Computed values

When Hg₅Ga₂S₈ (space group No. 119) is calculated with HSE, the calculated minimum direct band gap is 1.52 eV.
When HfZr₄N(310) (space group No. 15) is calculated with r²SCAN, the surface energy σ is 2.03 J m-2.
We ran the Bethe-Salpeter equation for an X-ray absorption spectrum (on r²SCAN's bands) on PrNHCl (space group No. 186) and found that its X-ray absorption cross section at the first maximum of the nitrogen K edge from the Bethe–Salpeter equation is 2.25 Mb.
When Ba₅Sb₂O₂(101̄) (space group No. 9) is calculated with r²SCAN+rVV10 (remark: perhaps lowered by a distortion), the surface energy σ is 0.63 J m-2.
We ran r²SCAN+rVV10 on Zn3(PO4)2 (space group C2/c) and found that its bulk modulus B is 51 GPa.
We ran r²SCAN+rVV10 on In₂Se₅(101̄) (space group No. 12) (remark: perhaps lowered by a distortion) and found that its surface energy σ is 0.17 J m-2.
We ran r²SCAN on 2H-silver nickel oxide (space group No. 194) and found that its magnetization M is 0.25 Bohr magnetons per atom.
When CaGd₂Te₄ (space group No. 12) is calculated with r²SCAN+rVV10, the calculated density is 5.86 g/cm³, the signed distance to the hull of all other phases (positive above) is 10 meV/atom and the energy of cohesion is 4.69 eV per atom.
We ran r²SCAN on MnCo₇ (space group No. 225) and found that its calculated density is 8.70 g/cm³, its signed distance to the hull of all other phases (positive above) is 58 meV/atom, its energy of cohesion is 4.54 eV per atom and its density of states at the Fermi level is 0.69 per eV per atom.
We ran r²SCAN on CdTa₂N₃(101̄3) (space group No. 193) (remark: perhaps lowered by a distortion) and found that its surface energy σ is 0.71 J m-2.
We ran Boltzmann equation in r²SCAN+rVV10 on MgHg₂ZnTe₄ (space group No. 82) and found that its r2SCAN BTE coherent share of κ_lat at 300 K is 9.00 %, its highest-to-lowest directional ratio of lattice thermal conductivity κl at 300 K obtained by solving the BTE with r2SCAN force constants is 1.03, its r2SCAN BTE phonon thermal conductivity κph in the direction of poorest heat conduction at 300 K is 0.82 W m⁻¹ K⁻¹, its average phonon linewidth-to-frequency ratio at 300 K from the Boltzmann transport equation with r2SCAN is 4.50 % and its average κ_lat (r2SCAN+vdW, 300 K) is 0.84 W m⁻¹ K⁻¹.
When margarosanite (Ca₂PbSi₃O₉) (temperature: 300) is calculated with Boltzmann equation in PBEsol, the average lattice thermal conductivity at 300 K from the Boltzmann transport equation (PBEsol) is 1.74 W m⁻¹ K⁻¹, the lowest directional κL at 300 K from the PBEsol phonon Boltzmann transport equation is 1.46 W m⁻¹ K⁻¹, the lattice thermal conductivity anisotropy κ_max/κ_min at 300 K (PBEsol, BTE) is 1.50, the phonon ⟨Γ/ω⟩ at 300 K (PBEsol, BTE) is 2.72 % and the coherence fraction κC/κL at 300 K (PBEsol, BTE) is 23.43 %.
We ran r²SCAN on anti-NiAs-type niobium mononitride and found that its r2SCAN electron-phonon resistivity at 300 K in the lowest-resistivity direction, including any SOC correction is 15.35 μΩ-cm.
When Al4CON2 (space group I-42m) is calculated with PBEsol, with HSE06's band energies, the relative contribution of acoustic phonons to the resistivity for conduction electrons, to the nearest 5 per cent is 15 %, the electron momentum relaxation time is 110 fs, the n-type Seebeck coefficient magnitude predicted by that model for 10¹⁸ carriers/cm³ is 320 uV/K, the m*_DOS (electrons, HSE06 bands) is 0.40 m0 and the electron mobility weighted by the density-of-states effective mass to the power 3/2 is 120 cm²/(V s).
We ran r²SCAN+rVV10 on In₄SbS₃ (space group No. 139) and found that its magnetization M is 0.00 Bohr magnetons per atom.
When Tm₂Hg(013) (space group No. 62) is calculated with r²SCAN+rVV10, the surface energy σ is 1.46 J m-2.